Calculated properties

With DFT-r2SCAN, we obtain for an O atom (bonded to 1 In, 1 Ga and 1 Zn; 3.29 Å from the defect) at an O vacancy holding two H (charge +2; as one H on metal and a hydroxyl; the missing O was bonded to 1 In, 1 Ga and 1 Zn; nearest metals In at 2.0 Å, Ga at 2.0 Å, Zn at 2.5 Å, Zn at 2.9 Å and Ga at 2.9 Å) in amorphous phase of InGaZnO$_{4}$ (3 K/ps quench) (remark: not checked against measurements; a learned potential made the glass; without the cell's charged background, about 0.2 eV higher per unit of positive charge; with the core hole its sign may differ) an O 1s BE shift (initial state only) vs. mean O BE of the defect-free film of 0.15 eV and an initial-state chemical shift of the O 1s XPS binding energy from the same atom's defect-free value of 0.15 eV.